Calculated properties

In4NP2Sb in P-4m2 (+6.75% shear strain between [001] and [100]) was studied in PBEsol (remark: doubtful), where its density of states within about 0.2 eV of the Fermi level equals 0.094 states/eV per atom.
Within PBEsol, Hf<sub>2</sub>Ta<sub>3</sub>C<sub>5</sub> in C2/m is found to have a density of states within about 0.2 eV of the Fermi level of 0.269 states/eV per atom.
Within r²SCAN+rVV10, BaTaO3 in Pm-3m (+1% biaxial strain in the (111) plane) is found to have a density of states within about 0.2 eV of the Fermi level of 0.234 states/eV per atom, an energy relative to the unstrained cell of 2.435 meV/atom and a mean in-plane stress, positive in tension of 3.084 GPa.
Ru<sub>2</sub>NbTa in P4/mmm ((001) plane strained biaxially by +0.8%) was studied in optB88-vdW, where its density of states within about 0.2 eV of the Fermi level equals 0.939 states/eV per atom, its mean Fermi velocity equals 3.631 10⁵ m/s and its mean in-plane stress, positive in tension equals 2.518 GPa.
Within PBEsol, NiCoNa<sub>2</sub>O<sub>4</sub> in P-3m1 is found to have a density of states within about 0.2 eV of the Fermi level of 0.379 states/eV per atom, a spin polarisation near the Fermi level of 78.46 % and a largest spin moment on one atom of 0.734 μB.
Re<sub>7</sub>V<sub>3</sub> in P3m1 was studied in r2SCAN, where its density of states within about 0.2 eV of the Fermi level equals 1.188 states/eV per atom.
Pt2CuAl6 in I4/mmm (+1.5% biaxial strain in the (001) plane, other dimensions held) was studied in PBE, where its density of states within about 0.2 eV of the Fermi level equals 0.376 states/eV per atom, its energy relative to the unstrained cell equals 5.862 meV/atom and its mean in-plane stress, positive in tension equals 3.515 GPa.
CdSnS<sub>2</sub> in P4mm (at 1.5 GPa) was studied in rev-vdW-DF2 (remark: doubtful), where its density of states within about 0.2 eV of the Fermi level equals 0.208 states/eV per atom.
Within PBE, TiNbGe<sub>2</sub>Si<sub>2</sub> in F222 is found to have a density of states within about 0.2 eV of the Fermi level of 0.295 states/eV per atom, a shear modulus (Hill average) of 106.0 GPa and a Young's modulus (Hill average) of 254.3 GPa.
Within LDA, PtLu<sub>2</sub>Li in Fm-3m (-0.8% uniaxial strain parallel to [001]) is found to have a density of states within about 0.2 eV of the Fermi level of 0.703 states/eV per atom and a mean Fermi velocity of 3.139 10⁵ m/s.
Within PBE, Pt2Ga3Sn in R3m is found to have a density of states within about 0.2 eV of the Fermi level of 0.388 states/eV per atom.
Within PBE, WP in P-6m2 is found to have a density of states within about 0.2 eV of the Fermi level of 0.399 states/eV per atom and a mean Fermi velocity of 6.587 10⁵ m/s.
Within LDA, ZnSn<sub>2</sub>CuO<sub>4</sub> in P4mm is found to have a density of states within about 0.2 eV of the Fermi level of 0.231 states/eV per atom.
Sn<sub>3</sub>Ge<sub>5</sub> in Cm (shear strain of +6.75% between the [010] and [100] directions) was studied in RPBE, where its density of states within about 0.2 eV of the Fermi level equals 0.149 states/eV per atom, its energy relative to the unstrained cell equals 10.13 meV/atom and its shear stress equals 1.558 GPa.
ZrMoCu6 in Pmm2 was studied in LDA, where its density of states within about 0.2 eV of the Fermi level equals 0.431 states/eV per atom.
Within PBEsol, SnGe<sub>6</sub>C in P3m1 (+3% uniaxial strain parallel to [0001]) is found to have a density of states within about 0.2 eV of the Fermi level of 0.080 states/eV per atom, an energy relative to the unstrained cell of 9.532 meV/atom and a uniaxial stress, positive in tension of 4.697 GPa.